DFT results

CdSbSnI in Pmmn / PBE+D3(BJ) / distance from tin to the furthest atom in its first coordination sphere: 3.470 Å